Calculated properties

[PBEsol, quasi-harmonic to first order] chalcopyrite-type CuPN2: direction-averaged linear CTE at room temperature from PBEsol = 7.0 ppm/°C, linear thermal expansivity α averaged from 300 K to 1000 K using the PBEsol functional = 8.6 ppm/°C, average Grüneisen parameter at room temperature (PBEsol) = 1.62, PBEsol thermal pressure coefficient at room temperature = 4.57 MPa/K